Computed values

1. amorphous form of In₂O₃, O atom (bonded to 4 In at 2.11 to 2.24 Å), melt-quench model no. 2, without defects: r2SCAN (remark: such values missed their lab check; a learned potential made the glass) ¹⁷O quadrupolar coupling constant C_Q 2.49 MHz, asymmetry parameter η of the electric field gradient tensor 0.40
2. amorphous form of InGaZnO₄, O atom (bonded to 1 In and 2 Ga; 3.87 Å from the defect) at interstitial H (charge -1; as a hydroxyl; nearest metals Ga at 2.5 Å, Zn at 2.7 Å, In at 3.0 Å, In at 3.2 Å and Zn at 3.6 Å): r2SCAN (remark: such values missed their lab check; a learned potential made the glass; metals trap two of the electrons, and in HSE06 such forms are almost never as stable as charge +1; includes a lasting rearrangement of the glass) ¹⁷O quadrupolar coupling constant C_Q 5.55 MHz, asymmetry parameter η of the electric field gradient tensor 0.22